Computed values

| Formula | Case | Theory | Remark | Cluster binding energy per atom vs. separated adatoms on the surface (positive = bound) [eV] |
|---|---|---|---|---|
| Cu_2 cluster on the bare TiSi<sub>2</sub>(001) surface of the C54 phase | lowest form found, including any reaction with the surface | RPBE | the same calculation in r2SCAN+rVV10 missed its lab check; may include a change of the surface itself; it reacts with the surface, and a lower structure may well be missing; the thin slab distorts; the surface is metastable, as it has a lower form | -0.12 |